{"formula": "H-capped Si(111) (one H per first-layer Si) functionalized with 7.8 F per nm² by displacement of H", "case": "recoil ejection of SiF from the surface, single trajectory, recoil energy 7.607 eV, whole SiF group kicked along the outward surface normal, 3 Si–Si bonds to the surface, group's Si atom 1.61 Å below the topmost atom, 1.15 nm² cell, 0 K", "xc": "r2SCAN molecular dynamics", "peak restoring force F_max on SiF [eV/Å]": 4.63, "Δz of SiF at F_max [Å]": 1.11, "polar ejection angle θ of SiF at the moment of escape [deg]": 1, "lateral center-of-mass kinetic energy of SiF upon detachment from the surface [eV]": 0.00, "E_kin (rot. + vib.) of the outgoing SiF as it escapes the surface [eV]": 0.02, "substrate kinetic energy as SiF escapes from the surface [eV]": 0.61}
{"formula": "Si0.5Ge0.5(100)-(2×1), with one H on each dimer atom, then modified (H replaced by F: 1.6 per nm²)", "case": "recoil ejection of SiF from the surface, kick along the outward normal to the group SiF as a whole, which has 3 Si-Ge bonds to the surface and whose Si lies 1.53 Å below the highest atom, 1.22 nm² cell at 0 K, one trajectory after a recoil of 7.469 eV", "xc": "r2SCAN molecular dynamics", "peak restoring force F_max on SiF [eV/Å]": 4.24, "Δz of SiF at F_max [Å]": 1.05, "polar ejection angle θ of SiF at the moment of escape [deg]": 47, "lateral center-of-mass kinetic energy of SiF upon detachment from the surface [eV]": 0.42, "E_kin (rot. + vib.) of the outgoing SiF as it escapes the surface [eV]": 0.01, "substrate kinetic energy as SiF escapes from the surface [eV]": 0.50}
{"formula": "rearranged form of amorphous Si3N4 with F and NH", "case": "recoil ejection of SiF from the surface, kick along the outward normal to the group SiF as a whole, which has 3 Si-N bonds to the surface and whose Si lies 1.49 Å below the highest atom, 1.16 nm² cell at 0 K, one trajectory after a recoil of 16.52 eV", "xc": "r2SCAN molecular dynamics", "remark": "a learned potential made the glass", "peak restoring force F_max on SiF [eV/Å]": 9.27, "Δz of SiF at F_max [Å]": 1.02, "polar ejection angle θ of SiF at the moment of escape [deg]": 47, "lateral center-of-mass kinetic energy of SiF upon detachment from the surface [eV]": 1.11, "E_kin (rot. + vib.) of the outgoing SiF as it escapes the surface [eV]": 0.13, "substrate kinetic energy as SiF escapes from the surface [eV]": 1.46}